Calculated properties

Mg<sub>3</sub>ZnO<sub>4</sub> (P3m1), (11-20) face, 6.4-Å-thick slab; TPSS; electron affinity 2.73 eV
Al<sub>6</sub>As<sub>5</sub>Sb (P3m1), Ge<sub>As</sub> defect (site 2 of 5), Ge doping level: 5%; r2SCAN0 (remark: doubtful: the k-mesh, or the interpolation on it, may be too coarse); theoretical widest gap near the Fermi level 1.446 eV; net spin moment of the cell 0.000 μB; largest spin moment on one atom 0.000 μB